1. tetragonal barium ditelluride [I4/mcm, no. 140]: HSE06+SOC intrinsic carrier concentration n$_i$ at T = 600 K 2.5e+15 per cm³, intrinsic carrier concentration n$_i$ at T = 900 K 1.6e+17 per cm³
2. InBi [P4/nmm]: r2SCAN+SOC (remark: The undoped crystal's own electrons and holes change the coefficient by 10 μV/K or more up to 10²⁰ per cm³ at 300 K, up to 10²¹ at 600 K and up to 10²¹ at 900 K, and the second set's often at heavier doping and lower temperature too. Those values hang on the overlap, and on giving electrons and holes the same relaxation time. r2SCAN can close a real gap. HSE06 gives these bands no gap) intrinsic carrier concentration n$_i$ at room temperature 2.2e+20 per cm³, intrinsic carrier concentration n$_i$ at T = 600 K 2.6e+20 per cm³, intrinsic carrier concentration n$_i$ at T = 900 K 3.4e+20 per cm³
3. orthorhombic Ag$_2$GeSe$_2$S [Cmc2$_1$, no. 36]: HSE06+SOC intrinsic carrier concentration n$_i$ at T = 600 K 8.3e+14 per cm³, intrinsic carrier concentration n$_i$ at T = 900 K 5.1e+16 per cm³
4. covellite copper(II) sulphide [P6$_3$/mmc, no. 194]: r2SCAN+SOC (remark: The undoped crystal's own electrons and holes change the coefficient by 10 μV/K or more up to 10²¹ per cm³ at 300 K, up to 10²¹ at 600 K and up to 10²¹ at 900 K, and the second set's often at heavier doping and lower temperature too. Those values hang on the overlap, and on giving electrons and holes the same relaxation time. r2SCAN can close a real gap. HSE06 gives these bands no gap) intrinsic carrier concentration n$_i$ at room temperature 7e+21 per cm³, intrinsic carrier concentration n$_i$ at T = 600 K 7e+21 per cm³, intrinsic carrier concentration n$_i$ at T = 900 K 7e+21 per cm³
5. orthorhombic PdErP [Pnma, no. 62]: HSE06 intrinsic carrier concentration n$_i$ at room temperature 1.2e+19 per cm³, intrinsic carrier concentration n$_i$ at T = 600 K 3.4e+19 per cm³, intrinsic carrier concentration n$_i$ at T = 900 K 6.3e+19 per cm³
6. rhombohedral InScSe$_2$ [R3m, no. 160]: r2SCAN+SOC (remark: The undoped crystal's own electrons and holes change the coefficient by 10 μV/K or more up to 10¹⁹ per cm³ at 300 K, up to 10¹⁹ at 600 K and up to 10²⁰ at 900 K, and the second set's often at heavier doping and lower temperature too. Those values, of which some even have their sign reversed, hang on the gap, and on giving electrons and holes the same relaxation time. r2SCAN usually makes a gap too narrow. HSE06 gives these bands a gap of 0.36 eV) intrinsic carrier concentration n$_i$ at room temperature 2.9e+18 per cm³, intrinsic carrier concentration n$_i$ at T = 600 K 1.5e+19 per cm³, intrinsic carrier concentration n$_i$ at T = 900 K 3.6e+19 per cm³
7. monoclinic SbS$_2$ [C2/m, no. 12]: HSE06+SOC intrinsic carrier concentration n$_i$ at T = 900 K 3.8e+15 per cm³
8. tetragonal dysprosium oxide telluride [I4/mmm, no. 139]: HSE06 intrinsic carrier concentration n$_i$ at T = 900 K 9.6e+15 per cm³